Calculated properties

We ran DFT (r2SCAN) on the point defect Ta_{V} in niobium vanadium oxide NbVO5 (space group Pnma) (1 in every 4 substituted) and found that its a is 11.99 angstrom, its cell parameter along the b axis is 5.596 angstrom, its lattice constant c is 7.016 angstrom, its doped-site bond distance d_avg, averaged over the 4 nearest neighbours is 1.832 angstrom and its ΔV_atom/V_atom is 1.966 %.
When the point defect Bi_{Sn} in calcium tin oxide Ca2SnO4 (space group Imma) (1 in every 4 substituted) is calculated with DFT (LDA) (remark: doubtful), the net μ_spin per cell is 0.003 μB and the largest on-site spin moment is 0.000 μB.
When tetragonal Ba2YTaO6 (1 0 0) (t_film = 8.9 Å) is calculated with PET-OMAD-S+D3(BJ) (machine-learned potential), the surface energy σ is 1.56 J m⁻².
We ran HISS+SOC on a 2D sheet of strontium tin iodide Sr2SnI6 (space group C2/m) (2 layers thick) and found that its computed direct band gap is 3.364 eV and its orientationally averaged effective hole mass (harmonic average) is 1.230 m_e.
We ran DFT (r2SCAN) on the (1 0 1) surface of Ti3FeIr2 intermetallic (space group P4/mmm) (t_film = 8.4 Å) and found that its average nearest-neighbour interatomic distance is 2.498 angstrom, its film thickness t from the outermost nuclear positions is 7.373 angstrom and its smallest interatomic separation is 2.337 angstrom.
When the point defect Re_{Au} in fluorite-type AuAl2 (1 in every 16 substituted) is calculated with DFT (r2SCAN), the a is 6.015 angstrom, the doped-site bond distance d_avg, averaged over the 8 nearest neighbours is 2.524 angstrom and the ΔV_atom/V_atom is 0.222 %.
When the point defect Si_{Pt}× in niobium platinum silicide Nb2PtSi2 (space group P4/mbm) (30 atoms/cell) is calculated with rev-vdW-DF2, the N(E) within ~0.4 eV of EF is 0.555 states/eV per atom.
When the (0 0 1) surface of calcium oxide CaO2 (space group Immm) (t_film = 9.1 Å) is calculated with DFT (LDA), the IP is 4.15 eV.